First-principles data

Formula	Case	Functional	Remark	Fluorine–hydrogen separation in the transition state for the bond that breaks [Å]	TS imag. freq. (lower limit) [cm-1]
fluorinated β-Ga2O3(010), with 2.9 terminal F and 8.7 bridging F per nm²	etch step HF(g) → F (on 1 Ga) + H (on 1 O) (HF splitting its H-F bond, starting over Ga and O), lateral cell size: 1.37 nm²	r2SCAN+rVV10	the surface is metastable, as it has a lower form	1.15	560